Computed values

Formula  Symmetry  System  Functional  Result
Ir3V2Mg  No. 123  -  OFR2  theoretical band gap 0.00 eV
SnSb4Se7  P-3m1  As substituting for Se (site 4 of 4), 1 in 28  DFT-HSE06  theoretical gap between filled and empty levels 0.000 eV
HgAg2GeSeTe3  No. 8  -  DFT-PBEsol  density of states within about 0.2 eV of the Fermi level 0.089 states/eV per atom
Cu3Ag2Pt  No. 47  Li dopant on an Ag site, 1 in 12  HISS  density of states within about 0.4 eV of the Fermi level 0.240 states/eV per atom